LAK predicts that trigonal LaY$_2$ScO$_6$ (P3m1, trigonal) (remark: doubtful: it includes the strain energy of another functional's geometry) has an E$_{form}$ of -3.76 eV/atom.
PBE+U predicts that Ba2LaFe3O7 (Fmmm) has an E$_{form}$ of -2.50 eV/atom.
MACE-MPA-0 (machine-learned potential) predicts that Co6RuPtC2 (P4/mmm) has an E$_{form}$ of 0.16 eV/atom.
PET-OMat-S (machine-learned potential) predicts that orthorhombic Si$_3$GeGa$_2$ (F222, orthorhombic) has an E$_{form}$ of 0.24 eV/atom.
r2SCAN predicts that orthorhombic NbWCO (Pmma, orthorhombic) has an E$_{form}$ of -0.70 eV/atom.
PBE gives monoclinic TaNb$_3$P$_4$ (C2/m, monoclinic) an E$_{form}$ of -0.62 eV/atom.
PBE gives tetragonal PbSb$_2$Te$_4$ (I$\bar{4}$m2, tetragonal) an E$_{form}$ of -0.09 eV/atom.
rVV10 gives AgNi3Al4 (P4/mmm) an E$_{form}$ of -0.50 eV/atom.